rhombohedral ordered Mg0.25Cd0.75S0.25Se0.75 (space group R3m) (-1% biaxial strain in the (0001) plane) was studied in HSE06 hybrid DFT, where its lowest optical phonon frequency at Γ (imaginary shown as negative) equals 30.37 1/cm. K2Mg2PAs (space group P4mm) was studied in PET-OMAD-S (machine-learned potential), where its lowest optical phonon frequency at Γ (imaginary shown as negative) equals 96.14 1/cm. Within r2SCAN meta-GGA, MgAgSe2O6 (space group C2/m) (+1.2% uniaxial strain along [100]) is found to have a lowest optical phonon frequency at Γ (imaginary shown as negative) of 100.2 1/cm. In2SnSb (space group R3m) was studied in MACE-MPA-0 (machine-learned potential), where its lowest optical phonon frequency at Γ (imaginary shown as negative) equals 51.84 1/cm. Within PBEsol+D3(BJ), MgAlGaSnAs4 (space group I-4) is found to have a lowest optical phonon frequency at Γ (imaginary shown as negative) of 62.14 1/cm. perovskite YRuO3 was studied in MACE-MPA-0 (machine-learned potential), where its lowest optical phonon frequency at Γ (imaginary shown as negative) equals 58.74 1/cm. Within GFN1-xTB (tight binding), 1T-niobium(IV) selenide is found to have a lowest optical phonon frequency at Γ (imaginary shown as negative) of 102.8 1/cm. Within SevenNet-l3i5 (machine-learned potential), tetragonal NiAu4Ag (space group P4/mmm) is found to have a lowest optical phonon frequency at Γ (imaginary shown as negative) of 35.10 1/cm.